Calculated properties

* Sn₂F₃Cl [No. 63]: r2SCAN+SOC mean electron effective mass 0.57 electron masses
* Ba₂Lu₂Ag₂SeS₅ [No. 8]: TM mean electron effective mass 0.45 electron masses